Q: What does RPBE ΔSCF on r2SCAN+rVV10 geometries give for a C atom (in C10H9Ru; bonded to 2 C and Ru, and to 3 Ru of the surface) of the adsorbed product of the step RuCp2 → C10H9Ru* + H* (RuCp2 dissociates at a C-H bond of a ring) on O(2×2)/Ru(0001) surface with hcp-site O at 1/4 ML coverage (areal coverage of 0.99 per square nanometer) (remark: its lab check passed, but had no case like this; the product may have lower forms)?
A: The core-level C 1s binding energy (from the Fermi level, calibrated to one measured line) is 284.41 eV.